Al2O3 (space group Pna21), +1% biaxial strain in the (001) plane / r2SCAN / elastic strain energy 2.584 meV atom⁻¹ / average in-plane stress (tensile positive) 4.564 GPa
CoFe₃B₄ (space group #6), under uniaxial strain of -1.2% in the [010] direction / SevenNet-l3i5 (machine-learned potential) / elastic strain energy 0.646 meV atom⁻¹ / uniaxial stress (+ tensile, − compressive) -2.123 GPa
FeB-type HfSi (space group Pnma), +4.5% shear strain between [001] and [010] / SevenNet-l3i5 (machine-learned potential) / elastic strain energy 6.574 meV atom⁻¹ / shear component of the stress tensor 2.726 GPa
GaPtLi₂ (space group #216), (110) plane strained biaxially by +3%, remaining dimensions unchanged / SevenNet-l3i5 (machine-learned potential) / elastic strain energy 12.28 meV atom⁻¹ / average in-plane stress (tensile positive) 4.293 GPa
BiTl₂SbTe₄ (space group #12), +1.5% strain along [100], no Poisson relaxation / PET-OMat-S (machine-learned potential) / elastic strain energy 0.903 meV atom⁻¹ / uniaxial stress (+ tensile, − compressive) 0.539 GPa
paraelectric SbSI, under uniaxial strain of +2.4% in the [010] direction / SevenNet-l3i5+D3(BJ) (machine-learned potential) / elastic strain energy 2.176 meV atom⁻¹ / uniaxial stress (+ tensile, − compressive) 0.998 GPa
rock-salt SnTe, +0.75% (0001) biaxial strain / PBEsol / elastic strain energy 0.732 meV atom⁻¹ / average in-plane stress (tensile positive) 0.506 GPa
MoSeTe (space group #187), +2.25% (0001) biaxial strain / rev-vdW-DF2 / elastic strain energy 12.04 meV atom⁻¹ / average in-plane stress (tensile positive) 3.681 GPa